Calculated properties

Calculations on orthorhombic NpCs$_{3}$Se$_{4}$ in Cmmm, orthorhombic with r²SCAN+rVV10 yield a volume of 38.5 Å³ per atom. With r²SCAN+rVV10 shifted to the HSE06 gap, we obtain for tetragonal In$_{4}$TlCl$_{5}$ in I4/m, tetragonal a theoretical absorption onset energy minus bandgap of 0.01 eV, a direct optical absorption onset E$_{onset}$ at 10 μm⁻¹ of 2.90 eV, an absorption coefficient at 589 nm from direct transitions of 3.9 per μm and an ideal solar cell efficiency η (thickness L = 0.5 μm, direct absorption) of 22.8 %.